LAK ΔSCF on r²SCAN geometries gives an O atom (neighbours Ga at 1.87 Å (which has 4 O), Ga at 1.88 Å (5 O), Zn at 1.96 Å (3 O)) in a-GaZnO (Ga:Zn = 2:1) (pristine, quenched model 4) (remark: not checked against measurements; a learned potential made the glass) an O 1s XPS binding energy shift vs. the mean over O atoms in the defect-free film of 0.25 eV.

HSE06 ΔSCF gives an O atom (bonded to 2 Zn at 1.89 to 1.96 Å and 1 In at 2.01 Å; 4.7 Å from the defect's centre; 6.3 Å into the amorphous InGaZn4O7 from the interface) at N on O's site with added H (charge 0; 6.8 Å into the amorphous InGaZn4O7 from the interface) in a stack of amorphous Al₂O₃ on an amorphous InGaZn₄O₇ substrate (remark: atoms' shifts narrowly missed their lab check; one small model of the interface; includes a wider rearrangement of the stack) a ΔBE(O 1s) vs. the interior mean of defect-free amorphous InGaZn₄O₇ of -0.54 eV.

PBEsol ΔSCF on HSE06 geometries predicts that an O atom (bonded to 1 H at 0.96 Å and 3 Hf at 2.12 to 2.73 Å; bonded to the added H; 1.6 Å into the amorphous HfO2 from the interface) at interstitial H (charge +1; 0.7 Å into the amorphous HfO2 from the interface) in a stack of amorphous HfO₂ on an amorphous In₃GaZn₂O₈ substrate (remark: atoms' shifts narrowly missed their lab check; one small model of the interface) has an O 1s core-level shift (CLS) referenced to the same atom in the defect-free cell of 2.15 eV, an O 1s core-level shift in the initial-state approximation, with respect to the same atom in the absence of the defect of 1.38 eV and a final-state component of the O 1s CLS vs. the same atom in the defect-free cell of 0.77 eV.

r²SCAN ΔSCF gives an O atom (bonded to 2 Zr at 2.11 to 2.18 Å and 1 W at 2.11 Å; 1.8 Å from the defect's centre; 2.0 Å into the orthorhombic Hf0.5Zr0.5O2 from the electrode's outer plane that the polarization points towards) at an O vacancy (2.1 Å into the orthorhombic Hf0.5Zr0.5O2 from the electrode's outer plane that the polarization points towards) in a stack of orthorhombic Hf₀.₅Zr₀.₅O₂ film between (001)-oriented tungsten electrodes, with 6.0 extra oxygen atoms per square nanometer (remark: atoms' shifts narrowly missed their lab check; one small model of the interface; the stack has a lower, rebuilt form) an O 1s core-level shift (CLS) referenced to the same atom in the defect-free cell of 0.41 eV.

LAK ΔSCF on r²SCAN geometries predicts that an O atom (neighbours Ga at 1.82 Å (which has 4 O), Zn at 1.89 Å (3 O), Ga at 1.91 Å (4 O); 2.81 Å from the defect) at an O vacancy (charge 0; the missing O was bonded to 2 Ga and 1 Zn; nearest metals Zn at 1.4 Å, Ga at 1.7 Å, Ga at 3.0 Å, Ga at 3.1 Å and Ga at 3.4 Å) in a-GaZnO (Ga:Zn = 1:1) (remark: not checked against measurements; a learned potential made the glass) has an O 1s XPS binding energy shift vs. the mean over O atoms in the defect-free film of 0.49 eV.

PBEsol ΔSCF on HSE06 geometries gives an O atom (bonded to 3 Al at 1.78 to 1.88 Å; 2.5 Å from the defect's centre; 3.1 Å into the amorphous Al2O3 from the interface) at an O vacancy (charge 0; 3.7 Å into the amorphous Al2O3 from the interface) in a stack of amorphous Al2O3 on amorphous SiO2 (remark: atoms' shifts narrowly missed their lab check; one small model of the interface) an O 1s core-level shift (CLS) referenced to the same atom in the defect-free cell of -0.02 eV, an O 1s core-level shift in the initial-state approximation, with respect to the same atom in the absence of the defect of 0.16 eV and a final-state component of the O 1s CLS vs. the same atom in the defect-free cell of -0.18 eV.

r²SCAN ΔSCF on r²SCAN+rVV10 geometries gives an O atom (in C3H9OSi; bonded to Si, and to Zr of the surface) of reacted SiMe3(OH) (split into C3H9OSi (on Zr) and H (on O)) on bare monoclinic ZrO2(-111) (coverage 0.75 per nm²) (remark: not checked against measurements; other products may be lower) a core-level O 1s binding-energy shift (relative to O bonded to H and Si in gaseous SiMe3(OH)) of -2.99 eV, an initial-state part of the O 1s shift (relative to O bonded to H and Si in gaseous SiMe3(OH)) of -0.41 eV and a final-state (screening) part of the O 1s shift (relative to O bonded to H and Si in gaseous SiMe3(OH)) of -2.58 eV.

LAK ΔSCF on r²SCAN geometries predicts that an O atom (neighbours Ga at 1.88 Å (which has 5 O), Zn at 1.97 Å (4 O), Zn at 1.98 Å (3 O), Zn at 1.98 Å (3 O); 2.61 Å from the defect) at an O vacancy (charge 0; the missing O was bonded to 1 Ga and 2 Zn; nearest metals Ga at 1.5 Å, Zn at 1.5 Å, Zn at 2.1 Å, Ga at 3.2 Å and Zn at 3.4 Å) in a-GaZnO (Ga:Zn = 1:2) (remark: not checked against measurements; a learned potential made the glass) has an O 1s XPS binding energy shift vs. the mean over O atoms in the defect-free film of -0.07 eV.

r²SCAN ΔSCF gives an O atom (neighbours Ga at 1.83 Å (which has 4 O), Ga at 1.94 Å (5 O), Ga at 1.96 Å (4 O); 2.61 Å from the defect) at an O vacancy holding two H (charge 0; as two H on metals; the missing O was bonded to 3 Ga; nearest metals Ga at 1.8 Å, Ga at 2.1 Å, Ga at 2.2 Å, Ga at 3.1 Å and Zn at 3.4 Å) in a-GaZnO (Ga:Zn = 5:1) (remark: not checked against measurements; a learned potential made the glass) an O 1s XPS binding energy shift vs. the mean over O atoms in the defect-free film of 0.45 eV.

HSE06 ΔSCF gives an O atom (bonded to 1 Al at 1.74 Å and 1 Zr at 1.89 Å with an angle of 126°; bonded to the added Al; 0.5 Å into the orthorhombic Hf0.5Zr0.5O2 from the interface) at an O vacancy with 2 Al in place of Hf and Zr beside it (charge -2; 1.0 Å into the orthorhombic Hf0.5Zr0.5O2 from the interface) in a stack of o-phase Hf₀.₅Zr₀.₅O₂(100) on an amorphous SiO₂ layer (remark: atoms' shifts narrowly missed their lab check; one small model of the interface; the alloy is an ordered stand-in) an O 1s core-level binding-energy shift relative to the mean line inside the defect-free orthorhombic Hf₀.₅Zr₀.₅O₂ of -1.23 eV.

r²SCAN ΔSCF gives an O atom (neighbours Ga at 1.83 Å (which has 4 O), Zn at 1.92 Å (4 O), In at 2.09 Å (6 O)) in amorphous phase of In-Ga-Zn-O with 2:3:1 cation stoichiometry (pristine, quenched model 7) (remark: not checked against measurements; a learned potential made the glass) an O 1s XPS binding energy shift vs. the mean over O atoms in the defect-free film of -0.07 eV.

HSE06 ΔSCF on r²SCAN+rVV10 geometries gives an O atom (in C8H20N2OTa; bonded to H and Ta, and to Hf of the surface) of the adsorbed product of the step O-Ta(NtBu)(NEt2)2* + H2O → O-Ta(NtBu)(NEt2)(OH)* + HNEt2 (earlier: Ta(NtBu)(NEt2)3 binds at O-H and loses NEt2 as HNEt2) on hydroxylated monoclinic HfO2(-111), with 2.3 terminal OH and 2.3 bridging OH per nm² (coverage 0.76 per nm²) (remark: not checked against measurements; the product may have lower forms) an O 1s core-level shift with respect to O bound to 2 H atoms in gaseous H₂O of -2.70 eV.